Computed values

Formula & Symmetry & Case & Functional & Remark & Result \\
\hline
gaseous AlO2 & - & name: aluminium dioxide & B2GP-PLYP-D3(BJ)//ωB97X-D3(BJ) & not checked against measurements; a ground state's spin is unsure & adiabatic ionisation energy to the rearranged cation 10.25 eV \\
a (110) superlattice of perovskite SrTiO3 and LaAlO3 & - & 1 and 1 cation planes in turn, stress-free & HSE06 on r2SCAN+rVV10 geometries & not checked against measurements & ΔE$_f$ w.r.t. 0.5 SrTiO$_3$ + 0.5 LaAlO$_3$ (both perovskite) 80.0 meV per formula unit \\
tetragonal (P42/nmc) Hf$_{0.5}$Zr$_{0.5}$O$_2$ doped with 6.25 at.% Ce (cation basis) & - & in-plane cell vectors of the polar phase's (111) plane scaled by +2% biaxial strain, own orientation of lowest energy, one special quasi-random Hf$_{15}$Zr$_{15}$Ce$_2$O$_{64}$ cell & r2SCAN+rVV10 & the tetragonal cell is distorted, and is tetragonal only on average & effective coordination number (ECN) of Ce 7.2; mean bond length of cerium atoms 2.291 Å; effective coordination number (ECN) of Hf 6.4; mean bond length of hafnium atoms 2.129 Å; effective coordination number (ECN) of Zr 6.3; mean bond length of zirconium atoms 2.140 Å \\
non-polar orthorhombic (Pbcn) Hf0.75Zr0.25O2 with uncompensated vacancies on 1.56% of the O sites & - & relaxed lattice parameters and positions (zero stress), one Hf$_{24}$Zr$_8$O$_{63}$ SQS, no configurational averaging & r2SCAN+rVV10 & - & V/N$_{cation}$ 36.25 Å³ \\
sphalerite zinc(II) selenide & - & Ti substituting for Zn, best-case growth conditions for incorporation, μ_Ti = -0.95 eV and μ_Zn = -0.01 eV with the elemental standard states as zero & r2SCAN with HSE06 band edges & not checked against measurements & defect formation energy ΔH$_D$,q (q = +2, E$_F$ = E$_V$) -1.06 eV; defect formation energy ΔH$_D$,q (q = +1, E$_F$ = E$_V$) -0.40 eV; defect formation energy ΔH$_D$,q (q = 0, E$_F$ = E$_V$) 1.08 eV; defect formation enthalpy with the Fermi energy at midgap 0.81 eV \\
amorphous 10:1:1 indium-gallium-zinc oxide & - & In atom (bonded to 5 O; 3.58 Å from the defect) at interstitial H (charge -1; as a hydroxyl; nearest metals In at 2.6 Å, Ga at 2.6 Å, Ga at 2.8 Å, In at 2.8 Å and In at 3.1 Å) & HSE06 on r2SCAN geometries & such values missed their lab check, which had only other elements; a learned potential made the glass; it may ionize in a larger cell; metals trap two of the electrons, and in HSE06 such forms are almost never as stable as charge +1; includes a lasting rearrangement of the glass & quadrupole coupling constant C_Q of ¹¹⁵In 239 MHz \\
the reaction C2H4* → CH2CH* + H* on Ru(0001) & - & - & rev-vdW-DF2 & this method missed its lab check & E$_a$ from the adsorbed reactant 0.28 eV; apparent activation barrier, referenced to the gas-phase reactant -1.17 eV \\
reaction CF$_2$ICF$_2$I(g) + e⁻ → CF$_2$ICFI⁺(g) + F⁻(g) + e⁻ & - & parent molecule: tetrafluoro-1,2-diiodoethane & B2GP-PLYP-D3(BJ)//ωB97X-D3(BJ) & not checked against measurements & thermochemical reaction threshold ΔE(0 K) 9.40 eV \\
an adlayer of MoCp on Si-terminated hexagonal MoSi2(10-11) & - & 1.78 nm² cell & RPBE//rev-vdW-DF2 & not checked against measurements; the surface itself rearranges; may be far too high, as forms that rebuild the surface were set aside & average formation energy per adsorbate with respect to solid Mo, CH$_4$ gas and H$_2$ gas, 3.9 adsorbates/nm² 6.40 eV \\
Mn at the Σ11 (332)[1$\bar{1}$0] symmetric tilt grain boundary of fcc Cu & - & solute concentration at the boundary of 1 atom/1.20 nm² & DFT-r2SCAN & only its sign was checked against measurements & change in Griffith work of interfacial separation per solute atom (Rice-Wang, negative if embrittling), solute at the energetically preferred site on either fracture surface 0.08 eV; work of separation with solute minus that without, per area (solute at the most stable site of either fracture surface) 0.01 J/m2 \\
silicon-rich a-SiN:H ([H] = 13 at.%, cell composition Si$_{52}$N$_{56}$H$_{16}$) & - & reaction Si-N + H2O → Si-OH + H-N of one molecule with one Si-N bond, at one 1.75 Å bond picked for a low transition state, with the attacked Si bonded to 3 N and 1 Si, and the leaving N to 1 H and 2 Si at angles of 109° and 123° to the bond & PBE0-D3(BJ) on r2SCAN+rVV10 geometries & the same calculation in r2SCAN+rVV10 missed its lab check on reaction energies; the glass is a bond-switching model; the attacked bond doesn't fully break & reaction energy relative to the gas-phase molecule and the pristine glass (negative = exothermic) -1.08 eV \\
reaction Ta(CH3NCH2)(N(CH3)2)4* → Ta(N(CH3)2)4* + CH3NCH2* on Si-terminated TaSi2(10-12) & - & - & harmonic transition-state theory on RPBE//rev-vdW-DF2 & an earlier saddle may be higher & log10 of the rate constant of the forward reaction in s⁻¹ at 200 °C -1.3; log10 of the rate constant of the forward reaction in s⁻¹ at 300 °C 1.1; log10 of the rate constant of the forward reaction in s⁻¹ at 400 °C 2.8; lg(k$_{rev}$/s⁻¹) at 300 °C, site-normalised, unit coverages -9.4 \\
bcc molybdenum & - & (111) single crystal, transport along [10$\bar{1}$], fully diffuse surface scattering (p = 0) & r2SCAN + a Boltzmann size-effect model & - & 295 K resistivity of a 5 nm-thick film 11.6 micro-ohm cm; 295 K resistivity of a 10 nm-thick film 8.44 micro-ohm cm; 295 K resistivity of a 20 nm-thick film 6.82 micro-ohm cm \\
dangling orbital on arsenic coordinated by two Ga and one Al in the vicinity of the interface that Al$_2$O$_3$ forms with the As-terminated (001) surface of GaAs & - & 1.0 Å into the GaAs from interface 2, the lower As-terminated (001) face of GaAs against Al2O3, total charge 0, reaction: As• + H2O → As-OH + H & LC-ωPBE & one path at one site in one model; the released atom ends up bonded, not free; an end point may not be fully relaxed; the end is hardly a minimum; the path dips below its start; the reactants have a lower arrangement; the products have a lower arrangement; not checked against measurements & ΔE = E$_{final}$ − E$_{initial}$ 0.97 eV \\
one Hf atom on unsupported monolayer h-BN with a four-atom pore (one B and its three neighbours missing) & - & - & rev-vdW-DF2 on r2SCAN+rVV10 geometries & the same calculation in r2SCAN+rVV10 missed its lab check & E$_{bind}$ at the most favourable binding site, free-atom reference, positive when bound 3.57 eV; energy relative to an adatom on the pristine sheet at its deepest site -2.80 eV \\
OH-terminated amorphous Ta$_2$O$_5$ (4.7 OH nm⁻²) & - & reaction O-H* + Mo(cht)(CO)3 → O-Mo(CO)3(cht·H)* (Mo(cht)(CO)3 = tricarbonyl(cycloheptatriene)molybdenum), simulation cell cross-section 1.27 nm² & rev-vdW-DF2//r2SCAN+rVV10 & r2SCAN+rVV10 missed its lab check on barriers; one patch of a glass that a learned potential made; the saddle may be that of another motion; the slab has a lower form & energy barrier with respect to the adsorbed state 1.14 eV; transition-state energy relative to the separated reactants -0.08 eV \\
gaseous CF3CH2CH3 & - & name: 1,1,1-trifluoropropane & ωB97M-V//ωB97X-D3(BJ) & - & energy change of the cation on relaxation from the neutral geometry -1.23 eV \\
ZnInGaO4 & R3m & K on In's site & DD-RSH-CAM & a further charge may be stable & q$_{max}$ (stable charge states) 0.00 e; lowest stable net charge -2 e \\
an isolated pair of neutral He and Be atoms & - & lowest electronic state found, head-on collision, by centre-of-mass energy & scalar-relativistic LDA & not checked against measurements & distance of closest approach r$_0$ at E = 1 eV 1.597 Å; distance of closest approach r$_0$ at E = 3 eV 1.109 Å; distance of closest approach r$_0$ at E = 10 eV 0.783 Å; distance of closest approach r$_0$ at E = 30 eV 0.561 Å; distance of closest approach r$_0$ at E = 100 eV 0.3441 Å; distance of closest approach r$_0$ at E = 300 eV 0.1823 Å \\
bare InP(110) following fluorine adsorption, 2.7 × 10¹⁴ cm⁻² F added & - & 1.47 nm^2 surface supercell & r2SCAN+rVV10 & a rebuilt layer, which a real surface needn't reach; from a provisional projection & initial-state average ICOHP of the back bonds to P left unbroken, for surface In that gains 1 added F neighbours -4.35 eV; mean ICOHP of the intact In–P back bonds after modification, for surface In bonded to 1 added F -4.76 eV \\
reaction Rh(C2H4)2(Cp)* + H* → Rh(C2H4)2* + CpH* on Rh(111) precovered with 5.1 H per nm² & - & cell cross-section 1.57 nm^2 & rev-vdW-DF2 & this method missed its lab check on clean surfaces' barriers; the barrier may be too low, as DFT didn't follow the whole path; DFT didn't follow the whole path & activation energy relative to the separately adsorbed reactants 1.04 eV \\
monoclinic hafnia & - & N substituting for O next to the H interstitial, O site surrounded by 3 Hf atoms averaging 2.08 Å away, m$_{tot}$(q = +3) = 1 μB, m$_{tot}$(q = +2) = 0 μB, q = +3 not in its ground-state configuration & DFT-r2SCAN & it has rearranged away from the named sites; one charge is never the lowest (negative U); the pair isn't bound at some charges; one charge would lose its carrier to a band; from an extrapolated curve; such values missed their lab check & E(q = +3, R$_{eq}$ of q = +2) − E(q = +3, R$_{eq}$ of q = +3) 0.92 eV; electron–phonon coupling strength (Huang–Rhys factor) in charge state +3, from the geometry of charge state +2 22 \\
gas-phase reaction WOBr4 + H2 → W(O)HBr3 + HBr & - & - & CCSD(T)//PBE0-D3(BJ) & not checked against measurements & reaction enthalpy ΔH$_r$ at T = 298 K 59.2 kJ/mol \\
amorphous MoO$_3$ slab with a surface OH density of 4.1 per nm², modeling the native oxide on molybdenum & - & reaction O-H* + Ru(EtCp)2 → O-Ru(EtCp)* + EtCpH (Ru(EtCp)2 = bis(ethylcyclopentadienyl)ruthenium), A = 1.46 nm², P = 10 Pa & transition-state theory on HSE06-D3(BJ)//r2SCAN+rVV10 & r2SCAN+rVV10 missed its lab check on sticking probabilities; an electron probably moves on adsorption; its electronic state is in doubt; one patch of a glass that a learned potential made; the adsorbed molecule is an ion & log10(r$_{net}$ / s⁻¹) per site at 150 °C, competing reactions neglected -7.6; log10(r$_{net}$ / s⁻¹) per site at 250 °C, competing reactions neglected -2.9; log10(r$_{net}$ / s⁻¹) per site at 350 °C, competing reactions neglected -0.9; log10(r$_{net}$ / s⁻¹) per site at 450 °C, competing reactions neglected -0.8 \\